When As2 Ca1 Cu2 (Cmme, No. 67) is calculated with r²SCAN+rVV10, the mean density of states in a window of roughly ±0.4 eV centred on E$_F$ is 0.276 states/eV per atom. When Si substituting for Sn (next to 1 Bi and 5 Sb) in Sn5BiSb4 (Fmmm) (1 in 15) is calculated with DFT-LDA, the mean density of states in a window of roughly ±0.4 eV centred on E$_F$ is 0.519 states/eV per atom. We ran r²SCAN+SOC on the $\mathrm{Zr_{Nb}}$ defect (next to 8 Nb) in Mo7 Nb9 (Pm-3m, No. 221) (1 in 18) and found that its mean density of states in a window of roughly ±0.4 eV centred on E$_F$ is 0.798 states/eV per atom. When Ca1 P2 Pd4 (P4$_2$/mnm, No. 136) is calculated with HSE06 hybrid DFT (remark: doubtful: it relaxed to a cell whose proportions differ from the given one's by over 8%), the mean density of states in a window of roughly ±0.4 eV centred on E$_F$ is 0.373 states/eV per atom. We ran HSE06 hybrid DFT on the $\mathrm{V_{Ni}}$[0] defect in B1 Ni6 Sn2 (Fm-3m, No. 225) (36-atom cell) and found that its mean density of states in a window of roughly ±0.4 eV centred on E$_F$ is 0.391 states/eV per atom. When Zn substituting for Au in Pd2NiAu (P4/mmm) (1 in 8) is calculated with r2SCAN meta-GGA, the mean density of states in a window of roughly ±0.4 eV centred on E$_F$ is 0.775 states/eV per atom, the net spin magnetic moment per cell is 11.67 μB and the largest atomic spin magnetic moment is 1.027 μB. When the $\mathrm{Ir_{Pt}}$ defect in L12 Fe$_3$Pt (1 in 8) is calculated with rev-vdW-DF2, the mean density of states in a window of roughly ±0.4 eV centred on E$_F$ is 1.269 states/eV per atom, the spin polarization near the Fermi level is -38.02 %, the net spin magnetic moment per cell is 66.39 μB and the largest atomic spin magnetic moment is 2.665 μB. When Ca2 Ge4 Pt3 Ta1 (C222, No. 21) is calculated with vdW-DF3-opt2, the mean density of states in a window of roughly ±0.4 eV centred on E$_F$ is 0.420 states/eV per atom.